First-principles data

KNaYScSe4 in P2/m / r²SCAN (remark: without LO-TO splitting) / top zone-centre optical mode: 250 cm-1
In4CsCl5 in I4/m / vdW-DF3-opt2 / ΔEf: -1.19 eV per atom
Al2Ga2AsSb3 in P3m1, +1% biaxial strain in the (11-20) plane / r²SCAN / relative change in the (11-20) interplanar spacing: -0.564 %
BeSrSbH in P3m1 / GGA-PBEsol / lowest zone-center optical phonon frequency (negative if imaginary): 126.0 cm-1
LiIrS2 in P3m1 / HSE / computed electronic band gap: 2.36 eV
Cs2Cd2BrCl5 in Cm / r²SCANh+SOC / computed electronic band gap: 4.30 eV
Mo3TiS4Te4 in P3m1, +1% uniaxial strain along [11-20] / rVV10 / lowest zone-center optical phonon frequency (negative if imaginary): 13.97 cm-1
InAgCa2 in P4/mmm / GGA-PBEsol / lowest zone-center optical phonon frequency (negative if imaginary): 68.13 cm-1
PtSi in P4/nmm / HSE / computed electronic band gap: 0.00 eV; vs measured: PtSi (phase not stated): band gap 0 eV (metallic, no gap)
ZnPb2I6 in P-31m / GW (G₀W₀@r²SCAN) / computed lowest direct band-gap energy E_dir: 3.621 eV
Al2ZnGeO6 in P-3m1 / BEEF-vdW / ΔEf: -2.16 eV per atom
BiPd4In4Sb3 in P-43m / GGA-PBEsol / lowest zone-center optical phonon frequency (negative if imaginary): 60.31 cm-1
MgZn2S2Te in Imm2 / RS-DDH+SOC / computed electronic band gap: 2.29 eV
SnCdAu2Te4 in I-42m / HSE / volume per atom: 33.2 Å³/atom
Zn7MgSSe7 in P3m1 / optB88-vdW / computed lowest direct band-gap energy E_dir: 1.311 eV
NiSe6IBr in P1 / vdW-DF / conduction-band effective mass: 1.27 m_0